At the r²SCAN-D4//PBE0-D3(BJ) level, the gas-phase reaction SiF3(OEt) → SiF2(OEt) + F shows a reaction enthalpy for bond cleavage at 298 K of 665.7 kJ/mol.

At the RPBE//r²SCAN+rVV10 level, the reaction O-Hf(NMe2)3* + H2O → O-Hf(NMe2)2(OH)* + HNMe2 (co-reactant's ligand exchange; following O-H* + Hf(NMe2)4 → O-Hf(NMe2)3* + HNMe2; the grafted Hf is bonded to one O and one OH of the surface) on amorphous InGaZnO4 with 6.9 OH/nm² (1.16 nm² surface cell) (remark: not checked against measurements; one patch of a glass that a learned potential made) shows an E_ads before reaction (negative = bound) of -0.69 eV and a best-site reaction energy including product desorption, from separated reactants to separated products (best of the sites found) of -1.49 eV.

At the rev-vdW-DF2 level, Al(CH3)Cl(ads) → AlCl(ads) + CH3(ads) on Rh(111) shows a d_TS(Al-C), breaking bond of 2.96 Å, a modulus of the imaginary harmonic frequency of the transition structure on a rigid slab of 63 cm⁻¹, a q_Bader(ads) at the TS of 0.97 e and a zero-point energy correction to the forward activation energy of -0.01 eV.

According to DFT-r2SCAN, a substitutional Cu dopant (Cu_{C}) in C (Fd-3m) (total magnetic moment 2 μB for q = -1 and 1 μB for q = -2) (remark: the carrier changes its orbital on the way; such barriers missed their lab check, and real ones can be far lower) has a non-radiative electron-capture barrier by Marcus theory, starting from charge state -1 of 0.81 eV.

At the PBEsol on HSE06 geometries level, a silicon–oxygen divacancy (Vac_{Si}–Vac_{O}) in hafnon (HfO4Si) (charge -1, spin 1/2, about C1 symmetry, nucleus: Hf with 8 O at 1.99 to 2.41 Å, 2.13 Å from the atom with the most spin) (remark: this charge is never the stable one; the isotropic part lacks core polarization) shows an isotropic hyperfine coupling constant of ¹⁷⁷Hf of -2.20 MHz and a dipolar ¹⁷⁷Hf hyperfine coupling constant T (A∥ = a_iso + 2T) of 1.50 MHz.

At the r²SCAN + one-dimensional multiphonon theory with HSE06 coupling level, the vacancy–B complex (Vac_{Si}–B_{Si}) in 4H-CSi (P6_3mc) (at two h-type Si lattice sites, spin moment 1 μB in the 0 charge state and 0 μB in the -1 charge state) (remark: the same atoms are lower as another defect; may be a broken-symmetry spin state; the spin is unsure; from an extrapolated curve; other routes probably dominate; such values missed their lab check badly, and real capture can be far faster) shows a σ_n (direct multiphonon, 300 K, q = 0) of 5.8e-24 cm².

At the r²SCAN+rVV10 level, a Cl atom (in Cl3Si; bonded to Si, and to Cu of the surface) of reacted SiCl4 (split into Cl3Si (on Cu) and Cl (on Cu)) on pristine Cu(111) (surface coverage 1.14 nm⁻²) (remark: other products may be lower) shows a Cl–Si bond length of 2.13 Å, a Cl–Cu bond length to the surface of 2.63 Å and a height above the topmost non-hydrogen atom of the adsorbate-free surface of 2.7 Å.

According to transition-state theory on optB88-vdW//r²SCAN+rVV10, butylphosphonic acid adsorbed on bare Ru(0001) (1.01 nm² cell) (remark: not checked against measurements) has an E_a(molecular desorption, 250 °C) in the Arrhenius rate law of 1.55 eV, a log10 of the molecular desorption rate constant in s⁻¹ at 150 °C of 0.4, a log10 of the molecular desorption rate constant in s⁻¹ at 250 °C of 4.0, a log10 of the molecular desorption rate constant in s⁻¹ at 350 °C of 6.4 and a log10 of the molecular desorption rate constant in s⁻¹ at 450 °C of 8.1.

According to HSE06 ΔSCF on r²SCAN+rVV10 geometries, a C atom (in C4H11OSi; bonded to 3 H and Si; one of 2 alike) of the adsorbed product of the step O-H* + SiMe3(OEt) → O-SiMe2(OEt)* + CH4 on α-cristobalite SiO2(101) with 4.9 single silanols per nm² (coverage 0.61 per nm²) (remark: its lab check passed, but had no case like this; the product may have lower forms) has a C 1s binding energy (referenced to the vacuum level of the adsorbate-free surface, calibrated to one measured line) of 290.14 eV.

According to ωB97X-D3(BJ), the gas-phase ligand exchange via proton transfer TiF4 + (CH3)2NNH2 → Ti(CH3N(CH3)NH)F3 + HF has a newly formed Ti–N bond distance in product 1 of 1.85 Å, a MBO of the newly formed Ti–N bond in product 1 of 1.27, a Hirshfeld charge of Ti in the first product of 0.65 e, a H-F distance (new bond, second product) of 0.93 Å and a H–F Mayer bond order in the second product (new bond) of 0.97.

At the DD-r²SCAN level, F on O's site next to Mg on Al's site in α-Al2O3 (R-3c) (in its lowest form at each charge) (remark: the supercell may bias an open shell's anisotropy; not checked against measurements) shows a slope of defect formation energy vs. (001) biaxial tensile strain, charge state +1, Fermi level at VBM of -91 meV/%, a dE_f/dε for uniaxial stress ∥ [100] (ε > 0 in tension, q = +1, E_F = E_VBM, min. over orientations) of -43 meV/% and a max. dE_f/dε over orientations (uniaxial stress ∥ [100], tensile ε > 0, q = +1, E_F = E_VBM) of -26 meV/%.

According to DFT-HSE06, a Li substitutional on Hf (Li_{Hf}) in monoclinic HfO2 (total magnetic moment 1 μB for q = 0 and 0 μB for q = -1) (remark: such values missed their lab check) has an energy of the effective phonon mode at charge 0, 1D configuration coordinate for the 0/-1 transition of 29 meV, an energy released on relaxing charge state -1 from the equilibrium geometry of charge state 0 to its own of 1.61 eV, a Huang–Rhys factor S for relaxation in charge state -1 from the geometry of charge state 0 of 48, an energy of the effective phonon mode at charge -1, 1D configuration coordinate for the 0/-1 transition of 30 meV and a luminescence band width at 0 K for capture of an electron by the defect with charge 0 of 0.58 eV.

According to r²SCAN+rVV10, a free-standing (100) slab of monoclinic (P21/c) Hf0.5Zr0.5O2 with 6 cation layers (hafnium and zirconium occupying alternate planes, 2 HF added to each face of the 27 Å² cell) (remark: not checked against measurements) has an average bond length of surface F bonded to 1 cation of 1.93 Å, an average atoms-in-molecules (AIM) charge per surface F atom bonded to 1 cation of -0.71 e, an average bond length d_avg of surface O coordinated to 4 metal atoms of 2.18 Å, an average q_Bader of surface O bound to 4 cations of -1.35 e, a mean bond distance from surface OH to its 2 neighbouring cations of 2.14 Å and an average Bader charge per surface OH group with 2 cation neighbors of -0.65 e.

At the rev-vdW-DF2 level, *CH2N → *CH2 + *N over Ni(111) shows a d_TS(C-N), breaking bond of 1.90 Å, a modulus of the imaginary harmonic frequency of the transition structure on a rigid slab of 492 cm⁻¹, a q_Bader(ads) at the TS of -0.90 e and a zero-point energy correction to the forward activation energy of -0.12 eV.

At the DFT-r2SCAN level, an O atom (bonded to 4 Zn; 2.97 Å from the defect) at an O vacancy holding one H (charge +1; as H on metal; the missing O was bonded to 1 Ga and 3 Zn; nearest metals Zn at 1.7 Å, Zn at 1.9 Å, Zn at 2.2 Å, Ga at 2.9 Å and Zn at 2.9 Å) in a-InGaZnO (In:Ga:Zn = 1:3:6) (remark: not checked against measurements; a learned potential made the glass; without the cell's charged background, about 0.2 eV higher per unit of positive charge; with the core hole its sign may differ) shows an initial-state chemical shift of the O 1s binding energy from its mean in the defect-free film of 0.00 eV and an initial-state chemical shift of the O 1s XPS binding energy from the same atom's defect-free value of 0.26 eV.

According to r²SCAN+rVV10, the reaction Si-O + HCl → Si-Cl + H-O of one molecule with one Si-O bond in organosilicate glass (SiCOH) with CH3/Si = 2/3 (Si27C18O45H54 model) (at one 1.64 Å bond picked for a low product, with the attacked Si bonded to 3 O and 1 C, and the leaving O to 2 Si at an angle of 140° to the bond, at the transition state) (remark: the glass is a bond-switching model) has a partial charge of the attacked silicon from Bader analysis of 3.05 e, a QTAIM charge of the leaving O atom of -1.52 e, a Bader charge of the molecule-derived Cl of -0.75 e and a Bader charge of the transferred hydrogen of 0.66 e.